Calculated properties

- LaCoSi (P4/nmm, #129), (100) facet, 10.1 Å film: PBE density of states within about 0.2 eV of the Fermi level 0.561 states/eV per atom, largest spin moment on one atom 0.001 μB
- WGeSi (I4mm, #107), (110) facet, 13.8 Å film: PBEsol surface energy 2.25 J/m2
- ScGe2SbSe5 (P3m1): rev-vdW-DF2 lattice constant a 3.961 Å, lattice constant c 15.98 Å, density 5.406 g/cm³, mean distance to the nearest neighbour 2.745 Å, mean spacing of the layers 15.98 Å
- YSc3InN5 (Imm2, #44), (010) facet, 9.2 Å film: optB88-vdW ionization energy 4.05 eV
- SnGeSb2Te2Se3 (Cm): PBE energy of mixing from SnGeSb2Te5 and SnGeSb2Se5 in the Cm structure 5.199 meV/atom
- Al2NP (P3m1, #156), (11-20) facet, 6.9 Å film: LDA electron affinity 3.93 eV
- Pt4O4SeS3 (P3m1, #156), isolated sheet, 1 layer: HSE06@PBE calculated band gap 2.34 eV
- MoSTe, isolated sheet: rSCAN calculated band gap 1.25 eV
- SnSi2 (I-4m2, #119), (100) facet, 6.2 Å film, hydrogen-capped: LDA calculated smallest direct gap 0.939 eV
- FePdNi2 (P4/mmm, #123), neutral nickel antisite on the iron site (Ni_Fe), 32-atom cell: r2SCAN mean outward shift of the defect site's first shell of neighbours 0.001 Å, largest shift of a host atom 0.010 Å
- ZrPtSe4 (P2/m, #10), isolated sheet, 4 layers: PBE+D3(BJ) (remark: doubtful: the cells may differ in a second way, such as a distortion that only some of them made, so their differences needn't come from the stated change) mean distance to the nearest neighbour 2.558 Å, height between the outermost atoms 21.03 Å, mean spacing of the layers 5.882 Å
- Al3BAs4 (R3m, #160), (11-20) facet, 3.8 Å film: PET-OMAD-S (machine-learned potential) surface energy 0.55 J/m2
- PdNiGe (P4/nmm), (100) surface, 5.4 Å film: PBE (remark: doubtful: it includes the strain energy of another functional's geometry) surface energy 1.59 J/m2
- GaAl2Sb3 (P3m1, #156), (11-20) facet, 8.7 Å film: r2SCAN surface energy 0.61 J/m2
- HfTiO4 (Pmc21), Ta substituting for Hf, 1 in 4: r2SCAN (remark: doubtful) lattice constant b 9.204 Å
- Ti2Cd (I4/mmm, #139), (110) facet, 6.1 Å film: PBE surface energy 1.62 J/m2
- PbSnSe2 (R-3m, #166), antimony-on-tin substitution (Sb_Sn), 1 in 7: MACE-MPA-0 (machine-learned potential) substitution energy 0.67 eV
- AuCuSn2 (P-6m2), (11-20) surface, 10.8 Å film: MACE-MPA-0 (machine-learned potential) surface energy 0.59 J/m2
- YScN2 (P4/mmm, #123), (110) facet, 21.3 Å film: PBE surface energy 0.90 J/m2
- ordered Al0.25In0.75N (P-43m, #215): PBEsol volume 14.1 Å³/atom
- SnPtS4 (P2/m, #10), isolated sheet, 2 layers: PBE+D3(BJ) cleavage energy 0.44 J/m2
- rhombohedral molybdenum disulfide, isolated sheet, 1 layer: LDA hole mass (harmonic mean over directions) 0.566 m_e
- SnGeBi4Se4Te4, neutral vacancy on the selenium sublattice (V_Se) (site 1 of 4) in a sheet, 28-atom cell: PBEsol (remark: doubtful) ionization energy 4.89 eV
- ZrGeO4 (zirconium germanate) (Cmmm, #65), (100) facet, 13.1 Å film: PBEsol calculated smallest direct gap 1.140 eV